With r2SCAN+rVV10, we obtain for a neutral Cu interstitial in GaN (P42/mnm) (32-atom cell, Ga-rich) a formation energy E_f of 4.91 eV.
With HSE06, we obtain for a neutral vacant Ba site (VBa) (site 2 of 2) in triclinic ordered BaSe1.5S0.5 (#1) (36-atom supercell, referenced to the pure elements) (remark: doubtful: it includes the strain energy of another functional's geometry) a formation energy E_f of 7.31 eV.